a (001)-oriented Sr2Au4GaSi3 surface (P-4m2, #115) (top layer half a layer of Au, then GaSi) was studied in DFT (r2SCAN), where its E_vac − EF equals 4.67 eV.